According to r2SCAN+rVV10, a Ta atom (in Cl3Ta; bonded to 3 Cl, and to 2 O of the surface) of the adsorbed product of the step O-H* + O-TaCl4* → (O)2TaCl3* + HCl (earlier: TaCl5 binds at O-H and loses Cl as HCl) on amorphous SiO2 with 4.1 OH per nm² (coverage 0.69 per nm²) (remark: one small patch, and a learned potential made the glass; the surface is metastable, as it has a lower form; the product may have lower forms) has a shortest bond length Ta-Cl of 2.26 Å, a longest bond length Ta-Cl of 2.37 Å, a shortest bond length Ta-O (to the surface) of 1.84 Å, a longest bond length Ta-O (to the surface) of 1.89 Å and a height above the adsorbate-free surface's top heavy atom of 1.0 Å.